First-principles data

Task: estimate the r2SCAN+rVV10 result for La6Se5S (C2/m).
Answer: C_abs/V of a small sphere in water (400–700 nm) 37 μm²/μm³ and C_abs/V of a small sphere in water (700–1350 nm) 16 μm²/μm³

Q: What does r2SCAN+rVV10 give for Cs2CuICl6 (#139)?
A: The n-type DOS effective mass is 1.1 m₀, the effective density of states at the conduction band edge at 300 K is 2.8e+19 cm⁻³, the ΔE to next CB is 1.76 eV, the effective hole mass is 0.51 m₀, the hole density-of-states effective mass is 3.6 m₀ and the 300 K effective density of valence-band states N_V is 1.7e+20 cm⁻³.

Q: What does r2SCAN+SOC give for Rb2CaHf3O8 (#160)?
A: The hole-band spin splitting is 2 meV and the conduction-band spin splitting is 0.00 meV.

Q: What does r2SCAN+rVV10 give for CsRbAgP (#11)?
A: The n-type DOS effective mass is 0.48 m₀, the effective density of states at the conduction band edge at 300 K is 8.4e+18 cm⁻³, the ΔE to next CB is 0.52 eV, the effective hole mass is 2.3 m₀, the hole density-of-states effective mass is 2.0 m₀ and the 300 K effective density of valence-band states N_V is 7.3e+19 cm⁻³.

Task: estimate the r2SCAN+rVV10 result for lanthanum(III) selenide (#167).
Answer: La 5d PDOS per atom integrated over occupied states 1.7, La 4f PDOS per atom integrated over occupied states 0.2, occupied La 4f band center relative to the valence band maximum -0.69 eV, Se 4p PDOS per atom integrated over occupied states 4.7 and occupied Se 4p band center relative to the valence band maximum -1.17 eV

Task: estimate the DFT-r2SCAN result for ordered PdIn0.25Al0.75 (#166).
Answer: Pd 4d PDOS per atom integrated over occupied states 9.4, centre of gravity of the occupied Pd 4d states with respect to the Fermi energy -3.94 eV, In 5s PDOS per atom integrated over occupied states 1.0, centre of gravity of the occupied In 5s states with respect to the Fermi energy -7.17 eV, In 5p PDOS per atom integrated over occupied states 2.2 and centre of gravity of the occupied In 5p states with respect to the Fermi energy -4.10 eV

Task: estimate the DFT-r2SCAN result for KRu(SO4)2 (#12).
Answer: n-type DOS effective mass 21 m₀, effective density of states at the conduction band edge at 300 K 2.5e+21 cm⁻³, CB1–CB2 separation within the CBM spin channel 1.22 eV, effective hole mass 9.3 m₀, hole density-of-states effective mass 9.1 m₀ and 300 K effective density of valence-band states N_V 6.8e+20 cm⁻³

Q: What does DFT-r2SCAN give for NaCu4Sb2 (#166)?
A: The V_zz(Na) is -0.14 ×10²¹ V/m², the asymmetry parameter η of the Na EFG tensor is 0.00, the size of the Na NMR quadrupolar coupling C_Q is 0.356 MHz, the highest ν_NQR(Na) is 0.178 MHz, the V_zz(Sb) is -4.36 ×10²¹ V/m² and the asymmetry parameter η of the Sb EFG tensor is 0.00.

Q: What does DFT-r2SCAN give for NiRuRh (Imm2)?
A: The size of the Ru NMR quadrupolar coupling C_Q is 20.4 MHz, the highest ν_NQR(Ru) is 5.43 MHz, the V_zz(Rh) is -2.60 ×10²¹ V/m² and the asymmetry parameter η of the Rh EFG tensor is 0.94.

Task: estimate the DFT-r2SCAN result for YTiRu2 (#123).
Answer: V_zz(Ru) 2.07 ×10²¹ V/m², asymmetry parameter η of the Ru EFG tensor 0.00, size of the Ru NMR quadrupolar coupling C_Q 23.0 MHz and highest ν_NQR(Ru) 6.91 MHz

Q: What does DFT-r2SCAN give for ordered NbRuSb0.5As0.5 (#6)?
A: The energy above the convex hull is 18 meV/atom, the crystal binding energy relative to isolated atoms is 5.69 eV atom⁻¹, the density is 8.76 g cm⁻³ and the spin-orbit-corrected formation energy per atom is -0.546 eV atom⁻¹.

Task: estimate the r2SCAN+U result for Cs2UIBr5 (#107).
Answer: 300 K effective density of valence-band states N_V 1.4e+20 cm⁻³, splitting between the top valence band and the next same-spin band 0.00 eV and depth of the opposite-spin valence-band top below the VBM 0.50 eV

Task: estimate the DFT-r2SCAN result for Y5AuAl4 (#123).
Answer: bulk modulus K 70 GPa

Q: What does DFT-r2SCAN give for Ca3Pd2Sn7 (#65)?
A: The Ca 3d PDOS at E_F (states/eV/Ca atom) is 0.29, the Pd 4d PDOS at E_F (states/eV/Pd atom) is 0.20, the Sn 5s PDOS at E_F (states/eV/Sn atom) is 0.077 and the Sn 5p PDOS at E_F (states/eV/Sn atom) is 0.40.

Q: What does r2SCAN shifted to the HSE06 gap+SOC give for Bi2MgHfO6 (#146)?
A: The n(E ⊥ c) at 589 nm is 2.42 and the refractive index at 589 nm for light polarized along c is 2.35.

Task: estimate the DFT-r2SCAN result for NpSi (#63).
Answer: modulus of rigidity (G) 51.4 GPa, modulus of elasticity 125 GPa, Poisson's ratio σ 0.21, density 9.80 g cm⁻³, K 71.8 GPa and universal anisotropy index A^U 0.57